DFT results

When Hf3NbC2N2 in R-3m is calculated with anisotropic Eliashberg theory in r²SCAN, the anisotropic Eliashberg Tc (r2SCAN) is 8.7 K.

When Sc5OsZn4 in R-3m is calculated with r²SCAN, the mass per unit volume is 6.25 g cm⁻³, the energy relative to the most stable decomposition products is 2 meV atom⁻¹, the cohesive energy is 3.87 eV atom⁻¹ and the DOS at EF is 0.56 per eV per atom.

We ran strained cells' stresses (r²SCAN) on SrCu2GeSe4 in Ama2 and found that its AMSET input longitudinal modulus is 80 GPa.

When GaF3 in R-3c (temperature: 300) is calculated with HSE06, the lattice thermal cond. κ_latt ∥ c (T = 300 K, HSE06, Boltzmann eq.) is 10.05 W/m·K.

When a (105)-oriented EuIr2Si2 surface in I4/mmm is calculated with r²SCAN, the E_vac − EF is 3.32 eV.

When V5Ge in Cmmm is calculated with r²SCAN, the shear modulus is 75 GPa and the E is 199 GPa.

When Sr2PtAs2 in C2/m is calculated with r²SCAN, the total magnetic moment per atom is 0.00 μB per atom.

When Ga2TeSe2 in I4_1md is calculated with AMSET without the carriers' screening of phonons (r²SCAN's bands fitted to HSE06's, with spin-orbit coupling), the fraction of hole scattering due to polar phonons in the pure crystal at 600 K is 97 %, the AMSET p-type PF_best/PF_worst at 600 K and the optimal doping for the best axis is 1.6, the AMSET best-axis power factor S²σ at optimal hole doping at 600 K is 4.4 μW/(cm K²), the electrical conductivity σ computed with AMSET for 10¹⁹ cm⁻³ hole doping at 600 K is 14 S/cm and the hole mobility at p = 10¹⁹ cm⁻³ and 600 K (AMSET) is 9 cm2/V·s.

When bismuth arsenide in R3m is calculated with r²SCAN+D4, the shear modulus is 25 GPa and the E is 64 GPa.

We ran Meep, on r²SCAN on LaAuSb2 in P4/nmm and found that its wire-grid polarisation extinction ratio for 365 nm light is 28.0 dB and its WGP transmission T (λ = 365 nm) is 66 %.

When Ba4TiSn3O12 in P4/mmm is calculated with G0W0 from r²SCAN, with spin-orbit coupling where it matters, averaged at 300 K, over all directions, the average hole effective mass (G0W0) is 1.35 mₑ.

We ran r²SCAN on Sc5O7 in C2/m and found that its mass per unit volume is 4.27 g cm⁻³, its energy relative to the most stable decomposition products is 57 meV atom⁻¹, its cohesive energy is 7.03 eV atom⁻¹ and its DOS at EF is 0.12 per eV per atom.